## CO adsorbed on bare Re(0001), coverage 0.95 per nm², intact
vdW-DF2 results
shortest bond from adsorbate C to surface Re: 2.20 Å